Simulation summary

With DFT (r2SCAN), we obtain for ordered Hf₀.₈₇₅Zr₀.₁₂₅O₂ (space group #1) a total magnetic moment per atom of 0.0 μB per atom.
With hybrid DFT (HSE06), we obtain for TaZr₃O₃NS₄ (space group #4) a calculated smallest direct band-gap energy E_g,dir of 3.39 eV and a bandgap calculated with spin–orbit coupling (SOC) of 3.00 eV.
With DFT (r2SCAN), we obtain for In2GeAs (space group P-4m2) a bulk elastic modulus of 50 GPa.
Calculations on AlNiGe (331) (space group #216) (no spin) with DFT (r2SCAN) yield a surface energy of 1.5 J/m².
With DFT (r2SCAN), we obtain for PtPd₂S₃ (space group #131) an enthalpy of formation of -0.5 eV/atom.
Calculations on Tc₂Re₃Mo₃Zr₄ (space group #38) with DFT (r2SCAN) yield a mass density of 11.03 g/cm³, an energy relative to competing phases of 28 meV per atom, a cohesive energy of 6.47 eV/atom and a density of states at the Fermi energy of 0.95 per eV per atom.
With Boltzmann equation in PET-MAD, on a structure that the potential relaxed and DFT didn't, we obtain for WMgOF₅ (space group #123) (temperature: 300) a proportion of lattice thermal conductivity due to interband phonon tunnelling at 300 K (Boltzmann transport, machine-learned interatomic potential) of 5.59 %, a four-phonon scattering rate normalized to the total rate for heat-carrying phonons at 300 K (BTE with MLP force constants) of 17.1 %, a κ-weighted median phonon MFP (MLIP, BTE, 300 K) of 8.3 nm, a 300 K lattice thermal conductivity (LTC) along a from the Peierls–Boltzmann equation using a machine-learned potential of 4.14 W/m-K, a MLIP-based phonon thermal conductivity in the b direction at 300 K from Boltzmann transport theory of 4.14 W/m-K and a lattice thermal conductivity κ_L in the c direction at 300 K from the phonon BTE with a machine learning interatomic potential of 11.02 W/m-K.
With hybrid DFT (HSE06), we obtain for ZnTeO₃ (space group #61) (temperature: 300) a κ_ph at 300 K along the most thermally conductive direction, from the BTE at the HSE06 level of 1.27 W/m-K, a mean phonon thermal conductivity κ_ph at 300 K for isotopically pure material (Boltzmann transport, HSE06) of 1.14 W/m-K, a Γ_4ph/Γ_total of heat-carrying modes (300 K, BTE, HSE06) of 21.0 %, a phonon mean free path at 50% cumulative lattice thermal conductivity at 300 K (BTE, HSE06) of 10.0 nm, a HSE06 lattice thermal conductivity in the a direction at 300 K from the phonon BTE of 0.88 W/m-K and a HSE06-BTE κ_l ∥ b at 300 K of 1.27 W/m-K.